First-principles data

[r2SCAN+U] Ra2DyCu2CoO7 [Pmmm]: m_e* = 0.70 m_0
[r2SCAN+rVV10] ordered BaTe0.75S0.25 [Pmmm]: stiffness matrix element C11 = 60.9 GPa, stiffness matrix element C12 = 10.1 GPa, stiffness matrix element C13 = 34.1 GPa, stiffness matrix element C22 = 82.9 GPa, stiffness matrix element C23 = 10.2 GPa, stiffness matrix element C33 = 61.4 GPa
[r2SCAN+U] Fe4GeO8 [C2/m]: V/N = 11.4 Å³/atom
[r2SCAN] intermetallic V8Mo4Cr [C2/m]: reflection dip wavelength λ_dip = 400 nm, reflectance at the dip = 55 %
[r2SCAN] Pt2HfIn [P63/mmc]: V/N = 18.5 Å³/atom
[HSE06] Mo2O3F [Cmcm]: calculated bandgap = 0.00 eV
[r2SCAN] strontium zinc beryllium fluoride (SrZnBe2F8) [C2/m]: energy above the convex hull = 38 meV atom⁻¹, cohesive energy (E_coh) = 4.94 eV per atom, calculated density = 3.56 g/cm³
[r2SCAN] strontium platinum gold nitride (Sr2PtAuN) [P4/mmm]: Bader partial charge averaged over Sr sites = 1.42 e, Bader partial charge averaged over Pt sites = -0.31 e, Bader partial charge averaged over Au sites = -1.21 e, Bader partial charge averaged over N sites = -1.31 e
[r2SCAN] LiPuRuRh [F-43m]: number of 6d electrons per plutonium atom in filled states = 2.8, centroid of the occupied Pu 6d PDOS (E_F = 0) = -3.17 eV, number of 5f electrons per plutonium atom in filled states = 5.3, centroid of the occupied Pu 5f PDOS (E_F = 0) = -1.28 eV, number of 4d electrons per ruthenium atom in filled states = 7.3, centroid of the occupied Ru 4d PDOS (E_F = 0) = -2.36 eV
[r2SCAN] intermetallic SrZrNbIr2 [I-4m2]: stiffness matrix element C11 = 195 GPa, stiffness matrix element C12 = 117 GPa, stiffness matrix element C13 = 96.9 GPa, stiffness matrix element C33 = 179 GPa, stiffness matrix element C44 = 39.5 GPa, stiffness matrix element C66 = 67.2 GPa
[r2SCAN] Y4RhS3 [Cmmm]: shear elastic modulus = 43.9 GPa, E = 112 GPa, Poisson ratio = 0.28, calculated density = 5.24 g/cm³, bulk modulus (K) = 83.7 GPa, universal anisotropy index A^U = 0.57
[r2SCAN] ordered Hf0.5Ti2.5Zn2 [P4/mmm]: maximum ρλ over the transport axes = 103 ×10⁻¹⁶ Ω m²
[r2SCAN] VPdCu [P4/nmm]: magnetic moment on the vanadium atom = 0.50 Bohr magnetons
[r2SCAN] silver selenide (AgSe) [C2/m]: V/N = 22.0 Å³/atom
[r2SCAN] lithium ytterbium gallium fluoride (LiYbGaF6) [P-31c]: principal component of the electric field gradient at the lithium site = -0.02 ×10²¹ V/m², principal component of the electric field gradient at the gallium site = 0.53 ×10²¹ V/m², gallium electric field gradient (EFG) asymmetry parameter = 0.00, modulus of the gallium nuclear quadrupole coupling e²Qq/h = 2.21 MHz, maximum gallium nuclear quadrupole resonance (NQR) frequency = 1.10 MHz, principal component of the electric field gradient at the fluorine site = 8.19 ×10²¹ V/m²
[HSE06] vanadium(III) bromide [P-1]: calculated bandgap = 2.26 eV